Calculated properties

Q: What does r2SCAN meta-GGA give for V3Ni9Cu2Zn2 (P21/m)?
A: The formation energy is -0.17 eV per atom.

Q: What does r2SCAN+rVV10 give for CsY$_2$Zr$_2$NbN$_6$ (P$\bar{3}$m1)?
A: The magnetic moment is 0.00 μB per atom.

Q: What does G0W0@HSE06 give for NaLiIn$_2$Te$_4$ (R$\bar{3}$m) (start: HSE06)?
A: The least direct gap by G0W0 from HSE06 is 1.04 eV and the excess of the least direct gap over the band gap by G0W0 from HSE06 is 0.33 eV.

Q: What does r2SCAN+rVV10 give for Ca2SbN3 (C2/m)?
A: The bulk modulus is 142 GPa.

Q: What does r2SCAN meta-GGA give for MgZr$_{12}$Al$_3$ (P$\bar{6}$m2)?
A: The shear modulus is 43 GPa and the Young's modulus is 112 GPa.

Q: What does r2SCAN meta-GGA give for K$_2$O$_2$ (Cmce)?
A: The density is 2.44 g/cm³, the energy above competing phases is -92 meV/atom and the cohesive energy is 3.02 eV/atom.
Experiment gives it a density of 2.4 g/cm³.

Q: What does r2SCAN meta-GGA give for the (331) Mn$_2$TaGa surface (Fm$\bar{3}$m)?
A: The work function is 3.95 eV.

Task: estimate the r2SCAN+rVV10 result for C$_4$HB$_3$N$_3$ (R$\bar{3}$m).
Answer: formation energy -0.77 eV per atom

Task: estimate the r2SCAN meta-GGA result for Mg$_3$Ga$_{10}$Sn$_3$P$_{16}$ (P$\bar{4}$3n).
Answer: shear modulus 44 GPa and Young's modulus 111 GPa

Q: What does r2SCAN+rVV10 give for the (0001) C$_{17}$H$_{23}$ surface (P$\bar{3}$)?
A: The surface energy is 0.04 J/m².

Task: estimate the r2SCAN+rVV10 result for the (001) CsSnCl$_3$ surface (Pnma).
Answer: surface energy 0.14 J/m²

Q: What does DFT (PBEsol) give for LaYSeS (R3m)?
A: The formation energy is -2.03 eV per atom.

Q: What does r2SCAN+rVV10 give for K$_3$TlNbO$_3$F$_3$ (I4mm)?
A: The formation energy is -2.69 eV per atom.

Task: estimate the r2SCAN meta-GGA result for BaZrP$_2$ (P4/nmm).
Answer: density 4.19 g/cm³, energy above competing phases 48 meV/atom, cohesive energy 4.97 eV/atom and states at Fermi level 0.05 per eV per atom

Task: estimate the r2SCAN meta-GGA result for Hf4Ta2TlPbB8 (Pmm2).
Answer: mean surface energy of the equilibrium shape 0.74 J/m², share of the equilibrium shape on its main form of face 78 %, flatness of the equilibrium shape 6.66, elongation of the equilibrium shape 1.11, sphericity of the equilibrium shape 0.53 and formation energy of a 5 nm particle -0.612 eV per atom

Q: What does r2SCAN meta-GGA give for the (101) surface of Y5Os4Ge10 (P4/mbm)?
A: The surface energy is 1.47 J/m².